First-principles data

formula	space group	case	functional	remark	surface energy σ [J/m2]
hexagonal Ir$_{3}$ZrY$_{2}$	P6$_{3}$/mmc	(10$\bar{1}$0) surface, 9.8 Å slab	HSEsol	doubtful: it includes the strain energy of another functional's geometry	2.05
tetragonal Ag$_{4}$LaBa$_{3}$	P4/mmm	(110) surface, 11.1 Å slab	HSE06	doubtful: it includes the strain energy of another functional's geometry	0.46
tetragonal FeScSi	P4/nmm	(100) surface, 5.8 Å slab	rMS-RPBEl	doubtful: it includes the strain energy of another functional's geometry	2.13
cubic SnVNbTi	F$\bar{4}$3m	(110) surface, 9.1 Å slab	SevenNet-l3i5 (machine-learned potential)	-	1.19